Simulation summary

We ran r2SCAN+rVV10 on rev-vdW-DF2 geometries on an ordered monolayer of the amine C18H39N (R-NH2 → RNH2*, R = octadecyl) on bare rutile TiO2(110) (3.49 molecules per nm², 2 per cell) (remark: not checked against measurements; sensitive to the slab's thickness) and found that its energy of reaction per attached molecule starting from the unfunctionalised substrate and the gas (negative if downhill) is -2.81 eV. We ran r2SCAN on Ir self-diffusion along the coincidence interface of Ir(111) with Ti-terminated TiN(111) (16:13 supercell match, relative rotation 13.9°, with the strain (0.8% and 0.8%) applied to TiN) (remark: this method missed its lab check; an idealized interface) and found that its energy required to form an Ir self-interstitial is 4.71 eV. We ran PBE0-D3(BJ)//ωB97X-D3(BJ) on the gas-phase formation of Sn(OOH)Cl and HCl from SnCl2 and H2O2 by protonolysis and found that its enthalpy of reaction at 298 K is 55.8 kJ mol⁻¹. When a surface Si atom (bonded to 4 O, and to 2 N of the adsorbate; 1.2 Å below the adsorbate-free surface's top heavy atom) beside intact adsorbed Ta(NMe2)5 on dried amorphous SiO2, with strained, exposed Si and 1.4 free OH per nm² (coverage 0.69 per nm²) is calculated with PBEsol ΔSCF on r2SCAN+rVV10 geometries (remark: its lab check passed, but had no case like this; one small patch, and a learned potential made the glass; the surface is metastable, as it has a lower form; at best metastable, as a reacted form is lower), the Si 2p3/2 BE (vs. E_vac of the adsorbate-free surface, one-point calibration to experiment) is 108.34 eV and the Si 2p3/2 BE shift from the substrate signal is -0.23 eV.